ZrPdAg (I4mm) by r²SCAN+SOC → heat of formation -0.48 eV per atom
IrRh (R-3m) by r2SCAN meta-GGA → Debye temperature from elastic constants 465.3 K
SrSnO3 (R-3c) by MACE-MPA-0 (machine-learned potential) → heat of formation -2.38 eV per atom
Mg2STe (P3m1), -3% uniaxial strain along [0001], other dimensions held by DFT (PBEsol) → calculated lowest direct band-gap energy E_dir 1.571 eV
BaSrLa2Se6 (Cm) by DFT (PBEsol) → Debye temperature from elastic constants 155.0 K
MoB3 (R-3m), (0001) biaxial strain, ε = +0.8% by HSE12s → calculated E_gap 0.00 eV
Ti2Nb2SeS (Imma), sheared by +3.38% between the [010] and [001] axes by r²SCAN+D3(BJ)-ATM → near-Fermi-level density of states (DOS, window half-width ≈ 0.4 eV) 0.590 states/eV per atom, total energy per atom referenced to zero strain 1.969 meV/atom, shear stress τ 1.061 GPa
Mg2In (Pmmn) by DFT-LDA → near-Fermi-level density of states (DOS, window half-width ≈ 0.2 eV) 0.343 states/eV per atom